formula  system  theory  remark  result
reaction Ni(EtCp)2* → Ni(EtCp)* + (EtCp)* on Ni/Si-terminated NiSi(111) precovered with 3.9 I per nm²  1.54 nm² cell  RPBE//rev-vdW-DF2  the barrier may be too high, as the path starts above the reactants' lowest state; the clean surface's value is doubtful  coverage-induced shift of the transition-state energy from its clean-surface value, both relative to the gas phase 1.50 eV
bare Co(0001)  surface Co atom (bonded to 9 Co, and to Br and Hf of the adsorbate; 0.1 Å above the adsorbate-free surface's top heavy atom; one of 2 alike) beside intact adsorbed HfBr4, coverage 1.19 per nm²  r2SCAN on r2SCAN+rVV10 geometries  -  Bader charge on Co in the ground state 0.07 e; Co Bader charge (core-hole state, incl. hole charge) -0.03 e; Co local magnetic moment (spin part, ground state) 1.84 μ_B; Co atomic spin moment (core-hole state) 0.52 μ_B
first transition state in the aqueous cleavage of the Si-N bond of Si(NH2)2-NH in the ring Si(NH2)2NH(SiH2NH)3 (a cluster model of silicon nitride) by water (helped by H3PO4)  3 further explicit waters, etchant at 1 mol/L, associative path; at this point: Si-O forms  B3LYP-D4/C-PCM  -  d(Si–N) for the bond to the leaving group 1.698 Å; absolute value of the imaginary frequency 48 cm⁻¹; forming Si–O bond distance 3.027 Å; angle between the forming bond and the leaving-group bond 84 degrees
(10-10)-oriented β-phase Si3N4, starting from a bare surface, with 9.1 adsorbed H per square nanometer  1.32 nm² cell  RPBE//r2SCAN+rVV10  a rebuilt layer, which a real surface needn't reach  change in vacuum level on surface modification, aligned to the potential in the slab interior -1.28 eV
solution-phase equilibrium HPO4²⁻ + [Ge(H2O)4]²⁺ ⇌ [Ge(H2PO4)(OH)(H2O)]⁰ + 2 H2O (solvent: water)  ligand, in any protonation state: phosphate  r2SCAN-D4/SMD//B3LYP-D4 with no outer waters  the same calculation in ωB97M-V/SMD missed its lab check; the method's mean absolute error on like measurements is 10.1 log units  log10 of the stability constant at 25 °C 32.2
Ga2O3 (amorphous)  O atom (neighbours Ga at 1.83 Å (which has 5 O), Ga at 1.89 Å (4 O), Ga at 1.94 Å (5 O); 3.16 Å from the defect) at an O vacancy holding one H (charge +1; as H on metal; the missing O was bonded to 3 Ga; nearest metals Ga at 1.7 Å, Ga at 2.1 Å, Ga at 2.3 Å, Ga at 3.3 Å and Ga at 3.3 Å)  r2SCAN ΔSCF  not checked against measurements; a learned potential made the glass; without the cell's charged background, about 0.2 eV higher per unit of positive charge  oxygen 1s core-level binding energy minus its mean value in the film without defects -0.30 eV
Al(acac)(CH3)2* → Al(acac)(CH3)* + CH3* on Ru(10-11)  acac: acetylacetonate  r2SCAN+rVV10//rev-vdW-DF2  the same calculation in rev-vdW-DF2 missed its lab check  forward activation barrier from the adsorbed reactant 0.11 eV; apparent activation barrier, referenced to the gas-phase reactant -3.49 eV
hydroxylated m-HfO2(-111) (2.3 terminal OH and 2.3 μ-OH per nm²)  band of the O-H stretch of hydrogen-bonded OH bonded to two Hf (one mode per cell) at the reacting site before the step O-H* + GaEt3 → O-GaEt2* + C2H6, 1.3 nm² cell  r2SCAN+rVV10  such values missed their lab check in r2SCAN+rVV10; rough for a hydrogen-bonded group  Morse-corrected vibrational frequency 2813 cm⁻¹